Compound	Symmetry	Theory	Remark	Result
CsCe(BO3)(CO3)	P2/c	r2SCAN+rVV10	-	shear modulus 24 GPa; Young's modulus 63.9 GPa
Ru2O2(SO4)	P42/mbc	r2SCAN+rVV10	-	magnetic moment 0.00 μB/atom
Bi2FeTe5	P21/c	r2SCAN+rVV10	-	volume 32.6 Å³/atom
LiPbNdIrO₆	P2₁	r2SCAN	-	shear modulus 44 GPa; Young's modulus 115 GPa
TlRuO₄	P2	r2SCAN	-	computed band gap 0.00 eV
NiGaSe₂	I4̄2d	rev-vdW-DF2	the magnetic order is undecided	magnetic moment 0.12 μB/atom
Hf₃Fe₃GaGe₂	P6̄2m	r2SCAN	-	bulk modulus 142 GPa
ScTa₃V₂Fe₁₂	I4̄m2	r2SCAN	-	bulk modulus 175 GPa